Calculated properties

SbVAs2F2 in P-6m2, -4.5% biaxial strain in the (0001) plane, other dimensions held by PBE+D3(BJ) => ⟨dNN⟩ 2.501 Å, distance from fluorine to the closest atom in its first coordination shell 2.411 Å, largest F–ligand distance in the first coordination shell 2.411 Å
α-Ti in P63/mmc by PBE (remark: doubtful: it includes the strain energy of another functional's geometry) => energy relative to the P6/mmm phase 4.82 meV atom⁻¹
ZrGe2SiO8 in Pmmm by PBE => hole effective mass (harmonic mean over directions) 1.929 mₑ
HfZrSi₂O₈ in P2 by r²SCAN => heat of formation -3.17 eV per atom
AgLiBeS₂ in I-4m2 by PET-OMat-S (machine-learned potential) => heat of formation -0.56 eV per atom
ZrTiO₄ in P2₁2₁2, -1% biaxial strain parallel to (010) by PBE => elastic strain energy 2.489 meV atom⁻¹, mean in-plane stress (negative in compression) -3.212 GPa
RuPd in R-3m by SevenNet-0 (machine-learned potential) => energy relative to the P4/mmm phase -11.02 meV atom⁻¹
CdZn₃O₄, sheet by PBEsol => hole effective mass (harmonic mean over directions) 1.504 mₑ
w-BAs, +2.4% (0001) biaxial strain, out-of-plane dimension fixed by PBE => elastic strain energy 17.09 meV atom⁻¹, mean in-plane stress (negative in compression) 7.710 GPa
Ba₂RuTaO₆ in P4/mmm by HSE03 => maximum local spin moment 0.822 μB
KBiHf2O6 in Amm2, started as Cm by HSE06@PBE => computed Eg^dir 5.260 eV
SnGeSi₂N₄ in I-4, at 8 GPa by r²SCAN => volume 12.0 Å^3/atom
Ge3N4 in P31c, +4.5% biaxial strain in the (0001) plane, other dimensions held by PBE => electron band mass 0.20 mₑ
FePtAuNi in Pmmm by PBE (remark: not the ground state) => D_calc 14.72 g/cm^3, ⟨dNN⟩ 2.674 Å, unit-cell edge length a 3.741 Å, length of lattice vector b 3.823 Å, c-axis lattice parameter 3.997 Å, avg. NN distance at the Au site (12 neighbors) 2.726 Å
BaPbZr₂O₆ in Cmmm by MACE-MPA-0 (machine-learned potential) (remark: without LO-TO splitting) => highest-frequency Γ mode without LO–TO splitting 714 1/cm
ZrTi3Se5Te3 in P3m1 by rev-vdW-DF2 => D_calc 5.785 g/cm^3, ⟨dNN⟩ 2.663 Å, unit-cell edge length a 3.666 Å, c-axis lattice parameter 24.97 Å, avg. NN distance at the Ti site (6 neighbors) 2.671 Å